Computed values

DFT (PBE) run on SnTiS4 (C2/m) (remark: doubtful: it includes the strain energy of another functional's geometry) finished: formation energy = -0.76 eV atom⁻¹
PBE+D3(BJ) run on Sb3B5N8 (P3m1) finished: formation energy = 0.17 eV atom⁻¹
DFT (PBEsol) run on Cu3Co7 (Amm2) finished: formation energy = 0.09 eV atom⁻¹
DFT (PBEsol) run on TaSi5C4Ge2 (P3m1) finished: formation energy = 0.19 eV atom⁻¹
DFT (PBEsol) run on NiCo2Fe (P4/mmm) (remark: doubtful: it includes the strain energy of another functional's geometry) finished: formation energy = -0.01 eV atom⁻¹
r2SCAN meta-GGA run on SnCu2Ag (R-3m) finished: formation energy = 0.14 eV atom⁻¹
DFT (PBE) run on Zn3SSeTe (Imm2) (remark: doubtful: it includes the strain energy of another functional's geometry) finished: formation energy = -0.62 eV atom⁻¹
DFT (PBE) run on Ti4Hf3N7 (R-3m) finished: formation energy = -1.71 eV atom⁻¹
PBE+D3(BJ) run on In2B2N3P (P3m1) finished: formation energy = 0.29 eV atom⁻¹
DFT (PBEsol) run on ZnFe4B4Si (Cmmm), spin-polarized, FM finished: formation energy = -0.33 eV atom⁻¹
DFT (PBE) run on Fe4NdRbAs4 (P4/mmm) finished: formation energy = -0.44 eV atom⁻¹
SevenNet-l3i5 (machine-learned potential) run on Ag2AuAsO4 (I-42m) finished: formation energy = -0.45 eV atom⁻¹